Simulation summary

Ge(100)-(2×1) surface with every dimer terminated by one H per atom, loaded with 2.3 HF/nm² (periodic surface cell, 1.28 nm² in area) was studied in r²SCAN+rVV10 (remark: a rebuilt layer, which a real surface needn't reach; from a provisional projection), where its pre-modification mean ICOHP of the Ge-Ge back bonds that survive, at surface Ge that becomes bonded to 1 added H equals -5.22 eV and its mean ICOHP per intact Ge–Ge back bond in the modified surface, surface Ge carrying 1 added H equals -5.30 eV.